Simulation summary

Compound & Symmetry & System & Theory & Remark & Result \\
\hline
GaN & - & Sc atom occupying a Ga lattice site complexed with a Cd atom occupying a Ga lattice site, charge 0, spin 1/2, about Cs symmetry, nucleus: N with 3 Ga at 1.95 Å and 1 Cd at 2.28 Å, with the most spin & r2SCAN on HSE06 geometries & in a test radical the isotropic part was over 25% off the all-electron value & isotropic ¹⁴N hyperfine coupling a 28.2 MHz; axial ¹⁴N hyperfine coupling b (A∥ = a + 2b) 20.4 MHz \\
BN & No. 216 & B vacancy complexed with an O atom occupying a N lattice site, charge +1, spin 3/2, about C3v symmetry, nucleus: N with 4 B at 1.56 to 1.57 Å, 2.41 Å from the atom with the most spin, mean of 6 alike & DD-PBE0 on HSE06 geometries & a state with opposed spins is lower; not HSE06's ground state & isotropic ¹⁴N hyperfine coupling a 2.60 MHz; axial ¹⁴N hyperfine coupling b (A∥ = a + 2b) 1.13 MHz; quadrupole coupling eQVzz/h of ¹⁴N 0.42 MHz; net spin on the atom (in its Voronoi cell) 0.052 electrons \\
AlN & - & Si atom occupying an Al lattice site complexed with a Be atom occupying an Al lattice site, charge +1, spin 1/2, about Cs symmetry, nucleus: N with 4 Al at 1.89 Å, 2.89 Å from the atom with the most spin & PBEsol on HSE06 geometries & - & isotropic ¹⁴N hyperfine coupling a 2.38 MHz; axial ¹⁴N hyperfine coupling b (A∥ = a + 2b) 3.10 MHz; quadrupole coupling eQVzz/h of ¹⁴N 0.30 MHz; net spin on the atom (in its Voronoi cell) 0.058 electrons \\